First-principles data

crystal; symmetry; system; functional; remark; result
HoAsO4(110) surface; I41/amd; 7.5 Å slab; HSE; -; maximum site-projected spin moment 3.959 μ_B
MnFe3; P63/mmc; (0001) surface, 5.8 Å film; TM; -; "density of states N(E) averaged over approximately EF ± 0.2 eV 1.031 states/eV per atom; spin polarization near the Fermi level -65.18 %; maximum site-projected spin moment 3.800 μ_B"
Zr(110) surface; Fm-3m; 7.9 Å slab; HSE; -; density of states N(E) averaged over approximately EF ± 0.2 eV 0.966 states/eV per atom
LiLuPdGe; F-43m; -; r2SCAN+rVV10; -; "calculated largest energy gap near the Fermi level 0.515 eV; calculated HOMO-LUMO energy gap ΔEHL 0.515 eV"
magnetite (Fe3O4); Fd-3m; Re substitutional on Fe (6-fold site), 16.7% Re substitution; optPBE-vdW; doubtful; "density of states N(E) averaged over approximately EF ± 0.4 eV 0.762 states/eV per atom; spin polarization near the Fermi level -79.85 %; total spin moment per cell 19 μ_B; maximum site-projected spin moment 3.632 μ_B"
KLiCu2Br4; I222; -; PBEsol+D3(BJ); -; direction-averaged hole mass mh (harmonic mean) 1.245 m_e
Ga4P3Sb; Cm; -; r²SCAN; -; atomic volume 22.2 Å^3/atom
La2TiIr4Ge3; P-4m2; neutral H interstitial defect, 30-atom supercell, referenced to the pure elements; r2SCAN+D3(BJ); doubtful: it includes the strain energy of another functional's geometry; E_f -0.27 eV
V3Cr6Mo3Ge4; P1; -; MS0; doubtful: it includes the strain energy of another functional's geometry; formation energy -0.12 eV per atom
Sc3GaO6; R-3; Sn substitutional on Ga (site 1 of 2), 1/4 substitution; GGA-PBEsol; -; ΔE_sub 3.37 eV
YScPd2(110) surface; Fm-3m; 4.8 Å slab; HSE; -; work function Φ 3.00 eV
Ca2MgTeS2; Immm; -; optB88-vdW; -; "threshold energy for strong absorption (10 per micrometer) 3.093 eV; reflectance at 589 nm 22.63 %; 589 nm refractive index 2.815; optical extinction coefficient at a wavelength of 589 nm 0.008; 193 nm refractive index 2.039; optical extinction coefficient at a wavelength of 193 nm 2.321"
Ti3AuN2; P63/mmc; neutral Ti on the Au site, supercell size: 48 atoms; r²SCAN; -; "average nearest-neighbor outward relaxation at the defect site 0.011 Å; largest host-atom relaxation distance 0.045 Å"
Pd3In2Sb(110) surface; Cmcm; 12.2 Å slab; r2SCAN+SOC; doubtful: it includes the strain energy of another functional's geometry; surface energy per unit area 0.93 J/m^2
Ti3Bi; C2; neutral Ti interstitial, 32-atom cell; GGA-PBEsol; -; density of states N(E) averaged over approximately EF ± 0.4 eV 1.134 states/eV per atom
LaAu2In2(100) surface; I4/mmm; 8.7 Å slab; r²SCAN; -; work function Φ 4.06 eV
InAlCl6; -; S substituting for Cl in a sheet, 1 in 24; r2SCAN+D3(BJ)-ATM; -; ionization potential (IP) 7.82 eV
SnGeSi10; P3m1; neutral missing Ge atom, supercell size: 48 atoms; r²SCAN; -; calculated HOMO-LUMO energy gap ΔEHL 0.000 eV
Y2Cu2O5(100) surface; C2/m; 22.9 Å slab; r2SCAN+D3(BJ); -; density of states N(E) averaged over approximately EF ± 0.2 eV 0.287 states/eV per atom
Bi2Pd; Pa-3; Sn substitutional on Bi, 1/16 substitution; HSE; -; density of states N(E) averaged over approximately EF ± 0.4 eV 0.391 states/eV per atom
TaS2; -; As substitutional on S in a sheet, 12.5% As substitution; GGA-PBEsol; doubtful: the cells may differ in a second way, such as a distortion that only some of them made, so their differences needn't come from the stated change; work function Φ 5.85 eV
CuCoNiS4; Imma; neutral missing S atom (next to 2 Co, 1 Cu and 1 Ni), 28-atom supercell, referenced to the pure elements; MACE-MPA-0 (machine-learned potential); -; E_f 1.48 eV
Cd2SiGePAs3; P1; -; PET-MAD-S 1.6+D3(BJ) (machine-learned potential); -; bulk modulus 68 GPa
SbSeCl; R-3m; -; LDA (VWN); -; calculated band-gap energy 0.73 eV
Mg2Pb4Se5I; P3m1; far pair; TM; -; "calculated largest energy gap near the Fermi level 0.531 eV; calculated HOMO-LUMO energy gap ΔEHL 0.531 eV"
La2PdZnAs2O2; P-4m2; Se substitutional on As, 1/8 substitution; HSE; -; ΔE_sub -1.22 eV
Ga4SiO8(001) surface; C2/m; 7.5 Å slab; BEEF-vdW; -; electron affinity (EA) 5.78 eV
WNiAl; Cmmm; -; HSE; doubtful: it includes the strain energy of another functional's geometry; formation energy -0.11 eV per atom
Mg2Au3Cu; Cmmm; -; GGA-PBEsol; -; formation energy -0.43 eV per atom
ilmenite-type ZnSiO3; -; Sn substitutional on Si, 12.5% Sn substitution; DD-r2SCANH; -; "calculated largest energy gap near the Fermi level 6.862 eV; calculated HOMO-LUMO energy gap ΔEHL 6.862 eV"
Sc4RhPd2In; R-3m; neutral Pd on the In site, 32-atom supercell, referenced to the pure elements; GGA-PBEsol; -; E_f -0.74 eV
Sc4Hf4CoIr3Cu4; P-43m; -; r²SCAN; doubtful: it includes the strain energy of another functional's geometry; formation energy -0.59 eV per atom